DFT results

Si dangling bond (backed by one Ge, one O and one Si) with Sb in place of the Si near the interface of SiO2 on Si0.5Ge0.5(001) strained to Si, 0.7 Å into the Si0.5Ge0.5 from interface 2 / hybrid DFT (HSE06) (remark: one site in one model; shallow levels aren't counted) / thermodynamically stable charge state for all Fermi levels in the Si0.5Ge0.5 gap 0.00 e
P on Si's site near the interface of pseudomorphic Si0.5Ge0.5 on Si(001), 3.4 Å into the Si from interface 1 / DFT (r2SCAN) (remark: one site in one model; shallow levels aren't counted) / thermodynamically stable charge state for all Fermi levels in the Si0.5Ge0.5 gap 1 e
Si dangling bond (backed by two Si and one Ge) with added OH near the interface of HfO2/SiO2 on Si0.5Ge0.5(001) strained to Si, 0.6 Å into the Si0.5Ge0.5 from interface 1, the upper (001) face of Si0.5Ge0.5 against SiO2 / DFT (r2SCAN) (remark: one site in one model; shallow levels aren't counted; a lower structure may be missing; its depth differs with its charge) / thermodynamically stable charge state for all Fermi levels in the Si0.5Ge0.5 gap 0.00 e